crystal & theory & length of the B-N bond to the dissociating ligand before dissociation [Å] & total Wiberg-Mayer bond order to the leaving ligand & k$_{rel}$ (relaxed force constant) of the bond undergoing dissociation [N/m] & atoms-in-molecules (AIM) charge on the leaving ligand in the reactant [e] & electronic dissociation energy to unrelaxed fragments [kJ/mol] \\
\hline
gas-phase reaction B(NMe2)2(OH) → B(NMe2)(OH) + NMe2 & PBE0-D3(BJ) & 1.432 & 1.11 & 537 & -0.75 & 473 \\
gas-phase reaction BBr3(NH2Me) → BBr3 + MeNH2 & PBE0-D3(BJ) & 1.602 & 0.75 & 237 & 0.07 & 253 \\
gas-phase reaction BH2(NCO) → BH2 + NCO & PBE0-D3(BJ) & 1.404 & 1.19 & 525 & -0.79 & 598 \\
gas-phase reaction BH2(NiPr2) → BH2 + NiPr2 & PBE0-D3(BJ) & 1.384 & 1.48 & 685 & -0.69 & 576 \\